transition-state theory on rev-vdW-DF2//r2SCAN+rVV10 (no better than guessing on published processes) gives the initial uptake of WF6 with no inhibitor on clean Co(0001) vs. amorphous SiO2 with 4.1 OH/nm² (precursor at 10 Pa) (remark: this method missed its lab check on sticking probabilities; first steps on ideal surfaces, not a film's selectivity; one patch of a glass that a learned potential made; the limits are for a further step that takes 1 s or no time; the slab has a lower form; this approach missed its lab check on selectivity; uptake on Co(0001) may be too high) a lower limit of log10 r_uptake(Co(0001)) − log10 r_uptake(SiO2) at 250 °C of -5.6, a lower limit of log10 r_uptake(Co(0001)) − log10 r_uptake(SiO2) at 400 °C of -7.0, a lower limit of log10 r_uptake(Co(0001)) − log10 r_uptake(SiO2) at 550 °C of -7.8, an upper estimate of log10 of the uptake rate on Co(0001) relative to SiO2 at 250 °C of 3.8, an upper estimate of log10 of the uptake rate on Co(0001) relative to SiO2 at 400 °C of 3.2 and an upper estimate of log10 of the uptake rate on Co(0001) relative to SiO2 at 550 °C of 2.8.